DFT results

| Compound | Space group | System | Functional | Result |
|---|---|---|---|---|
| SnPtS$_2$Te$_2$ | P3m1, trigonal | - | vdW-DF | density of states within about 0.4 eV of the Fermi energy 0.284 states/eV per atom |
| HfZr$_2$MoC$_4$ (010) | C2/m, monoclinic | slab thickness = 8.1 Å | v2-sregTM | density of states within about 0.2 eV of the Fermi energy 0.366 states/eV per atom |
| Zr6RhSb2 | P31m | - | TM | density of states within about 0.4 eV of the Fermi energy 0.811 states/eV per atom |
| Y$_4$PdZn$_2$Al (10$\bar{1}$0) | R$\bar{3}$m, rhombohedral | slab thickness = 4.3 Å | PBEsol | density of states within about 0.2 eV of the Fermi energy 1.207 states/eV per atom |
| Zr2Ta4C5Si | Pm | neutral N interstitial, 24-atom cell | r2SCAN+SOC | density of states within about 0.4 eV of the Fermi energy 0.301 states/eV per atom |
| CoTeBr | Pmmn | neutral Br-on-Te antisite, 24-atom cell | HSE06 | density of states within about 0.4 eV of the Fermi energy 0.208 states/eV per atom; spin polarization ratio near the Fermi energy -7.92 %; total spin moment per cell 3.096 Bohr magnetons; maximum spin magnetic moment on a single atom 1.078 Bohr magnetons |
| ordered Sn$_{0.5}$Ge$_{0.5}$Te | Pm, monoclinic | - | HSE06 | computed largest spacing between adjacent energy levels near the Fermi level 0.461 eV; computed occupied-unoccupied gap 0.461 eV |
| AgAl$_4$ | C2/m, monoclinic | germanium on the aluminum site, 1/24 substitution | r2SCAN | density of states within about 0.4 eV of the Fermi energy 0.344 states/eV per atom |